DFT results

[DFT (r2SCAN)] silicon vacancy (V_Si) in the vicinity of the Si(110)-SiO2 interface, 6.7 Å on the Si side of interface 1, site bonded to 4 Si atoms (remark: one site in one model; a nearby site is lower; a lower state of another sort isn't counted; the same calculation in HSE06 missed its lab check): transition level above valence band of Si (-1/-2) = 0.68 eV
[hybrid DFT (HSE06)] an N vacancy near the interface of Si3N4 on Si(111), 1.2 Å into the amorphous Si3N4 from interface 2, at a site bonded to 3 Si (remark: one site in one model; this method missed its lab check): transition level above valence band of Si (+1/0) = 0.51 eV, transition level below conduction band of Si (+1/0) = 0.62 eV, transition level above valence band of amorphous Si3N4 (+1/0) = 1.83 eV, transition level below conduction band of amorphous Si3N4 (+1/0) = 2.62 eV, transition level above valence band of Si (0/-1) = 1.01 eV, transition level below conduction band of Si (0/-1) = 0.12 eV
[hybrid DFT (HSE06)] interstitial O near the interface of HfO2/SiO2 on Si(001), 0.6 Å into the Si from interface 1, the upper (001) face of Si against SiO2, bonded to 2 Si at charge 0, bonded to 2 Si at charge -2 (remark: one site in one model; a metastable level; this method missed its lab check): transition level above valence band of Si (-1/-2) = 0.77 eV, transition level below conduction band of Si (-1/-2) = 0.36 eV, transition level above valence band of amorphous SiO2 (-1/-2) = 4.72 eV, transition level below conduction band of amorphous SiO2 (-1/-2) = 2.75 eV, transition level above valence band of amorphous HfO2 (-1/-2) = 3.97 eV, transition level below conduction band of amorphous HfO2 (-1/-2) = 1.59 eV
[TASK] Si dangling bond (backed by two Si and one O) with P in place of the Si near the interface of HfO2 on Si(001), top interface HfO2/Si(001), no. 1, 0.5 Å on the Si side (remark: one site in one model; a metastable level in HSE06; the same calculation in HSE06 missed its lab check): transition level above valence band of Si (0/-1) = 0.80 eV, transition level above valence band of Si (-1/-2) = 0.52 eV
[DFT (r2SCAN)] oxygen vacancy near the Si4O5N2/Si(001) interface, site in the amorphous Si4O5N2 film, 3.4 Å off interface 2, CN = 2 (Si) (remark: one site in one model; one charge is only metastable; the same calculation in HSE06 missed its lab check): transition level above valence band of Si (+2/+1) = -0.32 eV, transition level above valence band of Si (+2/0) = -0.88 eV, transition level above valence band of Si (+1/0) = -1.45 eV